First-principles data

With PET-OMat-S (machine-learned potential), we obtain for the (10-10) surface of YAgPb (#189) (thickness t = 13.1 Å) a surface energy per unit area of 0.98 J/m^2.
With MACE-MPA-0 (machine-learned potential), we obtain for SnGe₂Si₁₁C₂ (#8) a bulk modulus B_0 of 68 GPa.
With MACE-MPA-0 (machine-learned potential), we obtain for a neutral N interstitial in Hf2S (P63/mmc) (24-atom cell, Hf-rich) a formation energy of -3.21 eV.
Calculations on A-gadolinium sesquioxide with DFT-PBEsol yield an a-axis length of 3.706 Å, a cell parameter along the c axis of 5.836 Å, a D_calc of 8.672 g/cm^3, a mean nearest-neighbour (NN) spacing of 2.299 Å and a minimum distance between any two atoms of 2.229 Å. In the lab, Gd2O3 (phase not stated) shows a density of 7.407 g/cm³ (powder, 288 K, printed as relative density).
With HSE06+D3(BJ), we obtain for the (110) surface of zinc-blende ZnS (#216) (thickness t = 7.6 Å) a computed band gap of 3.72 eV. When bulk ZnS (sphalerite, F-43m) is measured, the band gap is 3.6 eV (at Γ).
Calculations on Hg substituting for In (site 2 of 2) in ε-InSe (P-6m2) (1 in 16) with vdW-DF-C09 (remark: doubtful) yield a net spin magnetisation per cell of 0.000 μ_B and a largest local spin magnetic moment μ_spin of 0.000 μ_B.
With HSE06@PBE, we obtain for BeZnO2 (I-42d) a computed band gap of 4.46 eV.
With DFT-PBE, we obtain for the (010) surface of GeSiO₄ (#65) (thickness t = 15.3 Å) an ionization energy of 7.65 eV.